Simulation summary

| Crystal | Space group | Functional | Remark | Result |
|---|---|---|---|---|
| MgVO3 | Cmcm, no. 63 | r²SCAN | without scattering by spins | a-axis lattice thermal conductivity at 300 K (r2SCAN, phonon BTE) 13.81 W/m-K; κ_L along b at 300 K (r2SCAN, phonon BTE) 10.27 W/m-K; c-axis κ_lat at 300 K from first-principles Boltzmann transport (r²SCAN) 13.95 W/m-K; isotopically pure average lattice thermal conductivity at 300 K (r2SCAN, BTE) 12.75 W/m-K; highest principal lattice thermal conductivity (LTC) at 300 K from an r2SCAN phonon BTE calculation 13.95 W/m-K |
| BaCaSn | Pnma, no. 62 | r²SCAN | - | a-axis lattice thermal conductivity at 300 K (r2SCAN, phonon BTE) 1.50 W/m-K; κ_L along b at 300 K (r2SCAN, phonon BTE) 1.78 W/m-K; c-axis κ_lat at 300 K from first-principles Boltzmann transport (r²SCAN) 1.50 W/m-K; phonon MFP at 50% of cumulative κ_L at 300 K from the Boltzmann transport equation with r2SCAN 25.8 nm; isotopically pure average lattice thermal conductivity at 300 K (r2SCAN, BTE) 1.62 W/m-K; 4ph scattering rate Γ_4ph normalised by the total rate for heat-carrying modes at 300 K (BTE with r2SCAN force constants) 10.7 % |
| half-Heusler ScRhTe | - | r²SCAN+rVV10 | - | a-axis lattice thermal conductivity at 300 K (r2SCAN, phonon BTE) 14.41 W/m-K; κ_L along b at 300 K (r2SCAN, phonon BTE) 14.41 W/m-K; c-axis κ_lat at 300 K from first-principles Boltzmann transport (r²SCAN) 14.41 W/m-K; phonon MFP at 50% of cumulative κ_L at 300 K from the Boltzmann transport equation with r2SCAN 53.1 nm; isotopically pure average lattice thermal conductivity at 300 K (r2SCAN, BTE) 14.71 W/m-K; 4ph scattering rate Γ_4ph normalised by the total rate for heat-carrying modes at 300 K (BTE with r2SCAN force constants) 5.0 % |
| CaB2C2 | I4/mcm, no. 140 | r²SCAN | - | a-axis lattice thermal conductivity at 300 K (r2SCAN, phonon BTE) 44.67 W/m-K; κ_L along b at 300 K (r2SCAN, phonon BTE) 44.67 W/m-K; c-axis κ_lat at 300 K from first-principles Boltzmann transport (r²SCAN) 14.39 W/m-K; phonon MFP at 50% of cumulative κ_L at 300 K from the Boltzmann transport equation with r2SCAN 25.8 nm; isotopically pure average lattice thermal conductivity at 300 K (r2SCAN, BTE) 38.68 W/m-K; 4ph scattering rate Γ_4ph normalised by the total rate for heat-carrying modes at 300 K (BTE with r2SCAN force constants) 7.8 % |
| AgCdInPo3 | Cm | r²SCAN | without scattering by electrons; metallic, and in good metals electrons carry most of the heat; the lattice part leaves out scattering by electrons, so may be too high | a-axis lattice thermal conductivity at 300 K (r2SCAN, phonon BTE) 0.73 W/m-K; κ_L along b at 300 K (r2SCAN, phonon BTE) 0.86 W/m-K; c-axis κ_lat at 300 K from first-principles Boltzmann transport (r²SCAN) 0.70 W/m-K; isotopically pure average lattice thermal conductivity at 300 K (r2SCAN, BTE) 0.77 W/m-K; highest principal lattice thermal conductivity (LTC) at 300 K from an r2SCAN phonon BTE calculation 0.86 W/m-K |
| LaScTeO6 | P-31c, no. 163 | r²SCAN | - | a-axis lattice thermal conductivity at 300 K (r2SCAN, phonon BTE) 6.14 W/m-K; κ_L along b at 300 K (r2SCAN, phonon BTE) 6.14 W/m-K; c-axis κ_lat at 300 K from first-principles Boltzmann transport (r²SCAN) 5.14 W/m-K; phonon MFP at 50% of cumulative κ_L at 300 K from the Boltzmann transport equation with r2SCAN 21.1 nm; isotopically pure average lattice thermal conductivity at 300 K (r2SCAN, BTE) 5.83 W/m-K; 4ph scattering rate Γ_4ph normalised by the total rate for heat-carrying modes at 300 K (BTE with r2SCAN force constants) 4.4 % |
| Au2GaAlO4 | P-3m1 | r²SCAN | - | a-axis lattice thermal conductivity at 300 K (r2SCAN, phonon BTE) 25.86 W/m-K; κ_L along b at 300 K (r2SCAN, phonon BTE) 25.86 W/m-K; c-axis κ_lat at 300 K from first-principles Boltzmann transport (r²SCAN) 27.05 W/m-K; phonon MFP at 50% of cumulative κ_L at 300 K from the Boltzmann transport equation with r2SCAN 55.0 nm; isotopically pure average lattice thermal conductivity at 300 K (r2SCAN, BTE) 26.38 W/m-K; 4ph scattering rate Γ_4ph normalised by the total rate for heat-carrying modes at 300 K (BTE with r2SCAN force constants) 11.0 % |
| AgAlP2Se6 | C2, no. 5 | r²SCAN+rVV10 | - | a-axis lattice thermal conductivity at 300 K (r2SCAN, phonon BTE) 1.06 W/m-K; κ_L along b at 300 K (r2SCAN, phonon BTE) 1.00 W/m-K; c-axis κ_lat at 300 K from first-principles Boltzmann transport (r²SCAN) 0.46 W/m-K; phonon MFP at 50% of cumulative κ_L at 300 K from the Boltzmann transport equation with r2SCAN 27.8 nm; isotopically pure average lattice thermal conductivity at 300 K (r2SCAN, BTE) 0.83 W/m-K; 4ph scattering rate Γ_4ph normalised by the total rate for heat-carrying modes at 300 K (BTE with r2SCAN force constants) 19.6 % |
| Sr2CaMoO6 | P21/c | r²SCAN | - | a-axis lattice thermal conductivity at 300 K (r2SCAN, phonon BTE) 2.18 W/m-K; κ_L along b at 300 K (r2SCAN, phonon BTE) 2.16 W/m-K; c-axis κ_lat at 300 K from first-principles Boltzmann transport (r²SCAN) 2.53 W/m-K; phonon MFP at 50% of cumulative κ_L at 300 K from the Boltzmann transport equation with r2SCAN 25.9 nm; isotopically pure average lattice thermal conductivity at 300 K (r2SCAN, BTE) 2.32 W/m-K; 4ph scattering rate Γ_4ph normalised by the total rate for heat-carrying modes at 300 K (BTE with r2SCAN force constants) 10.4 % |
| ZrSi2O6 | C2/c, no. 15 | r²SCAN | - | a-axis lattice thermal conductivity at 300 K (r2SCAN, phonon BTE) 8.19 W/m-K; κ_L along b at 300 K (r2SCAN, phonon BTE) 8.11 W/m-K; c-axis κ_lat at 300 K from first-principles Boltzmann transport (r²SCAN) 12.09 W/m-K; phonon MFP at 50% of cumulative κ_L at 300 K from the Boltzmann transport equation with r2SCAN 39.7 nm; isotopically pure average lattice thermal conductivity at 300 K (r2SCAN, BTE) 9.31 W/m-K; 4ph scattering rate Γ_4ph normalised by the total rate for heat-carrying modes at 300 K (BTE with r2SCAN force constants) 13.8 % |
| Nd2Ga2Se | R-3m, no. 166 | r²SCAN | without scattering by electrons; metallic, and in good metals electrons carry most of the heat; the lattice part leaves out scattering by electrons, so may be too high | a-axis lattice thermal conductivity at 300 K (r2SCAN, phonon BTE) 11.22 W/m-K; κ_L along b at 300 K (r2SCAN, phonon BTE) 11.22 W/m-K; c-axis κ_lat at 300 K from first-principles Boltzmann transport (r²SCAN) 7.54 W/m-K; isotopically pure average lattice thermal conductivity at 300 K (r2SCAN, BTE) 10.54 W/m-K; highest principal lattice thermal conductivity (LTC) at 300 K from an r2SCAN phonon BTE calculation 11.22 W/m-K |
| CaSmAlO4 | I4mm, no. 107 | r²SCAN | - | a-axis lattice thermal conductivity at 300 K (r2SCAN, phonon BTE) 7.38 W/m-K; κ_L along b at 300 K (r2SCAN, phonon BTE) 7.38 W/m-K; c-axis κ_lat at 300 K from first-principles Boltzmann transport (r²SCAN) 5.93 W/m-K; phonon MFP at 50% of cumulative κ_L at 300 K from the Boltzmann transport equation with r2SCAN 22.6 nm; isotopically pure average lattice thermal conductivity at 300 K (r2SCAN, BTE) 6.94 W/m-K; 4ph scattering rate Γ_4ph normalised by the total rate for heat-carrying modes at 300 K (BTE with r2SCAN force constants) 10.1 % |